Computed values

Within r2SCAN meta-GGA, a Ga atom (bonded to 4 O; 3.38 Å from the defect) at an O vacancy holding one H (charge -1; as H on metal; the missing O was bonded to 1 In and 2 Ga; nearest metals Ga at 1.7 Å, Ga at 1.8 Å, In at 2.5 Å, Ga at 3.4 Å and Zn at 3.4 Å) in a-InGaZnO4 (cooling rate 270 K/ps) (remark: not checked against measurements; a learned potential made the glass; metals trap two of the electrons, and in HSE06 such forms are almost never as stable as charge +1; includes a lasting rearrangement of the glass; without the cell's charged background, about 0.2 eV higher per unit of positive charge; with the core hole its sign may differ) is found to have an initial-state chemical shift of the Ga 1s binding energy from its mean in the defect-free film of 0.36 eV and a Ga 1s binding energy shift without final-state effects, relative to the same atom in the absence of the defect of 0.03 eV.